Simulation summary

We ran DFT-PBE on NbV2 [Fd-3m] and found that its minimum plasma frequency over all directions is 3.14 eV, its maximum directional plasma frequency ωp,max is 3.14 eV, its RMS Fermi velocity vF,rms is 1.58 10⁵ m/s, its resistivity scaling figure of merit ρ0 × λ is 9.3 10⁻¹⁶ Ω m², its ρλ along the best axis is 9.3 10⁻¹⁶ Ω m² and its highest ρλ among the transport axes is 9.3 10⁻¹⁶ Ω m².

When Pd5TlAs [P4/mmm] is calculated with DFT-r2SCAN, the minimum plasma frequency over all directions is 2.99 eV, the maximum directional plasma frequency ωp,max is 3.50 eV, the RMS Fermi velocity vF,rms is 6.51 10⁵ m/s, the resistivity scaling figure of merit ρ0 × λ is 34.0 10⁻¹⁶ Ω m², the ρλ along the best axis is 26.2 10⁻¹⁶ Ω m² and the highest ρλ among the transport axes is 40.0 10⁻¹⁶ Ω m².

We ran DFT-r2SCAN on Ti3Tc2H2 [I4/mmm] and found that its minimum plasma frequency over all directions is 2.49 eV, its maximum directional plasma frequency ωp,max is 4.80 eV, its RMS Fermi velocity vF,rms is 4.41 10⁵ m/s, its resistivity scaling figure of merit ρ0 × λ is 13.4 10⁻¹⁶ Ω m², its ρλ along the best axis is 10.3 10⁻¹⁶ Ω m² and its highest ρλ among the transport axes is 32.9 10⁻¹⁶ Ω m².

When Th3C2N [P-3m1] is calculated with DFT-r2SCAN, the minimum plasma frequency over all directions is 3.27 eV, the maximum directional plasma frequency ωp,max is 4.19 eV, the RMS Fermi velocity vF,rms is 6.42 10⁵ m/s, the resistivity scaling figure of merit ρ0 × λ is 21.3 10⁻¹⁶ Ω m², the ρλ along the best axis is 18.8 10⁻¹⁶ Ω m² and the highest ρλ among the transport axes is 29.0 10⁻¹⁶ Ω m².